DFT results

The ligand transfer O* + CF4 → O-CF3* + F*, which hands F to a top Al atom (originally bonded to 3 O) on bare amorphous Al2O3 (1.11 nm² cell) was studied in ωB97M-V//r2SCAN+rVV10 (remark: not checked against measurements; one patch of a glass that a learned potential made), where its activation barrier (from the adsorbed state) equals 1.80 eV, its transition-state energy (relative to the separated reactants) equals 1.51 eV, its reverse barrier equals 3.95 eV and its overall barrier (largest rise from any state to a later one) equals 1.80 eV. Within rev-vdW-DF2, MoOCl2 on Si-precovered (17.7 nm⁻²), Si-terminated Mo3Si(110) (slab area 1.35 × 10⁻¹⁴ cm² per cell) (remark: the search may have missed a lower arrangement of the layer) is found to have a net Bader charge on the adsorbate of -1.46 e, a work function change on adsorption of 0.44 eV and a highest harmonic wavenumber of the adsorbate of 671 cm-1. Within PBE0-D3(BJ)//ωB97X-D3(BJ), the reactant complex of the gas-phase addition Mo((CH3)3CN)2Cl2 + CH3OH → Mo((CH3)3CNH)((CH3)3CN)(CH3O)Cl2 (multiplicity = 1) (remark: not checked against measurements) is found to have an enthalpy at 298 K relative to the separated reactants of -44.4 kJ/mol. Within rev-vdW-DF2, trimethylindium (TMI) on pristine RuO2(110) (0.85 intact molecules per nm²) (remark: the same calculation in r2SCAN+rVV10 missed its lab check; at best metastable, as a reacted form is lower in r2SCAN+rVV10) is found to have an adsorption energy (negative if bound) of -1.31 eV. an anatase TiO2 supercell of 16 formula units with 1 Ti replaced by Nd and 1 H added interstitially (lowest-energy ordering sampled, stress-free Pm structure) was studied in PBEsol (remark: not checked against measurements), where its lowest zone-center optical phonon (49-atom cell, no LO-TO splitting) equals 56 cm-1 and its highest zone-center optical phonon (49-atom cell, no LO-TO splitting) equals 3437 cm-1. Within LDA, perovskite SrZrO3 with 2 K for Sr and 1 O vacancy in 8 formula units (lowest arrangement found, stress-free, space group Pm, pseudocubic axes a ≤ b ≤ c) (remark: not checked against measurements; includes local shifts around the defects) is found to have a mean polar displacement of Zr along a of 0.017 Å, a mean polar displacement of Zr along b of 0.000 Å and a mean polar displacement of Zr along c of 0.009 Å. SiMe3Cl adsorbed on fluorinated monoclinic ZrO2(001), with 7.5 bridging F per nm² (coverage 0.93 per nm², reacted: split into SiC3H9 (on O) and Cl (on Zr), 1 Si-Cl bond opened) was studied in RPBE-D3//r2SCAN+rVV10 (remark: not checked against measurements; other products may be lower), where its reactive adsorption energy from the gas (negative if exothermic) equals -0.85 eV. Interstitial He in Co (P63/mmc) (ferromagnetic, most stable site, He next to 3 Co) was studied in RPBE, where its shortest He-Co distance equals 1.73 Å and its distance of He from the nearest ideal Co site equals 1.50 Å. Within r2SCAN+rVV10, the head-to-tail 90° domain wall on (011) in polar orthorhombic (Pca21) Hf0.5Zr0.5O2 (a twin that exchanges b and c, by the operation (a,c,-b), cations ordered in planes that alternate along a) (remark: not checked against measurements) is found to have a wall energy of 612.2 mJ/m², a barrier for the whole wall to move one step (with oxygen staying in its cation tetrahedron) of 102.8 mJ/m², a field that removes the barrier for the whole wall to move at 0 K (with oxygen staying in its cation tetrahedron) of 8.4 MV/cm, a change in polarization across the wall (with oxygen staying in its cation tetrahedron) of 76.5 μC/cm² and an expansion across the wall of 6 pm. Within r2SCAN-D4/SMD//B3LYP-D4, the solution-phase reaction SiH2F(SiH3) + H2O → SiHF(OH)(SiH3) + H2 (solvent: water) (un-ionized molecules at 1 M in pure water, without explicit solvation) (remark: checked against only a few measurements) is found to have a Gibbs energy of reaction at 25 °C of -86.4 kJ/mol. The loosely packed step along the [11-2] direction on the (111) facet of nickel (Fm-3m, No. 225) (single-layer height, without reconstruction) was studied in r2SCAN+rVV10 on rescaled PBEsol geometries (remark: not checked against measurements; fitted to a few narrow terraces), where its step-step repulsion coefficient A (in an energy per length of A/w² for terraces of width w) equals 111 meV Å. Within LC-ωPBE-D3(BJ)/SMD//B3LYP-D4, the solution-phase (water) oxidation of the Si-C bond of Si(OSiH3)2(OH)-CH3, a low-k organosilicate cluster model, by ethaneperoxoic acid (multistep oxidation in 1 M etchant with 3 extra explicit solvent waters) (remark: this method missed its lab check) is found to have a Gibbs energy barrier at 25 °C (largest rise from the reactants or any minimum reached first) of 182.5 kJ/mol and a log10 of the Eyring rate per bond in s⁻¹ (25 °C, 1 mol/L of etchant) of -19.2.